First-principles data

Calculations on Ag3PSe4 [Pmn21] with PET-MAD-S 1.6 (machine-learned potential) (remark: without LO-TO splitting) yield a top zone-centre optical mode of 404 cm⁻¹.